r2SCAN run on tetragonal YAgTe2 (yttrium silver telluride) (P-421m, No. 113) finished: Frohlich parameter (hole) = 0.75, dimensionless Fröhlich coupling strength for conduction electrons = 0.73
r2SCAN run on monoclinic MnZrS3 (manganese zirconium sulfide) (P21/m, No. 11), temp. 300 K finished: lattice thermal conductivity = 3.9 W/(m K), lattice contribution to thermal conductivity in the isotopically pure limit = 4.0 W/(m K), κ_lat (grain size 100 nm) = 2.8 W/(m K), phononic thermal diffusivity = 2.0 mm²/s, volumetric heat capacity at constant volume = 2.00 MJ/(m³ K), heat-capacity-weighted anharmonic phonon linewidth as a percentage of frequency = 2.2
PBEsol run on tetragonal MnPd6Sb (manganese palladium antimonide) (P4/mmm, No. 123) finished: 300 K current-weighted mean free path of conduction electrons = 8.6 nm, absolute spin polarisation of the current = 0.0 %
r2SCAN run on tetragonal ZnBeSe2 (zinc beryllium selenide) (I-42d, No. 122) finished: Zn RMS displacement per axis at 298 K = 0.100 angstrom, Be RMS displacement per axis at 298 K = 0.097 angstrom, Se RMS displacement per axis at 298 K = 0.083 angstrom
r2SCAN run on Ba3Y2Cu2PtO10 (C2/m) finished: root mean square displacement (RMSD) of Cu along the crystallographic a axis at 298 K = 0.070 angstrom, root-mean-square displacement of copper atoms along b at 298 K = 0.070 angstrom, rms displacement of Cu along c at 298 K = 0.072 angstrom, root mean square displacement (RMSD) of Pt along the crystallographic a axis at 298 K = 0.056 angstrom, root-mean-square displacement of platinum atoms along b at 298 K = 0.060 angstrom, rms displacement of Pt along c at 298 K = 0.053 angstrom
HSE06 + spin-orbit coupling run on tetragonal TaMoN (tantalum molybdenum nitride) (P4/nmm, No. 129), hole-type charge carriers finished: thermoelectric power (TEP) at room temperature with doping of 1e+18 per cubic centimetre = 2 μV/K, thermoelectric power (TEP) at room temperature with doping of 1e+19 per cubic centimetre = 2 μV/K, thermoelectric power (TEP) at room temperature with doping of 1e+20 per cubic centimetre = 2 μV/K, thermoelectric power (TEP) at room temperature with doping of 1e+21 per cubic centimetre = 0 μV/K
r2SCAN run on monoclinic AgMg3C4O12 (C2, No. 5), temp. 300 K finished: median mean free path of heat carriers = 17 nm, median speed of heat-carrying phonons = 3.1 km/s, τ_median of heat-conducting phonons = 5.5 ps
HSE06 + spin-orbit coupling run on tetragonal CaGaN (calcium gallium nitride) (P4/nmm, No. 129) finished: intrinsic Seebeck coefficient along the a axis at room temperature = -4 μV/K, intrinsic Seebeck coefficient along the a axis at 600 K = -9 μV/K, intrinsic Seebeck coefficient along the a axis at 900 K = -13 μV/K, Seebeck tensor component Scc at room temperature without doping = 3 μV/K, Seebeck tensor component Scc at 600 K without doping = 6 μV/K, Seebeck tensor component Scc at 900 K without doping = 8 μV/K